Computed values

Crystal  Space group  expt.  Functional  Result
cadmium metastannate (CdSnO3)  #12  CdSnO3 (perovskite type, Pnma): density = 7.615 g/cm³ (X-ray cell volume)  DFT (PBE)  length of lattice vector a 12.15 Å; length of lattice vector b 3.301 Å; lattice constant c 7.551 Å; crystal density 6.410 g cm⁻³; mean nearest-neighbour (NN) spacing 2.082 Å; conventional-cell β 107.3 degrees
FeSi-type ruthenium monosilicide  -  a = 4.707 Å (B20)  DFT (PBEsol)  length of lattice vector a 4.688 Å